DFT results

formula, symmetry, method, ΘD (elastic) [K]
orthorhombic tin silicide SnSi5, Imm2, PET-OMAD-S (machine-learned potential), 412.9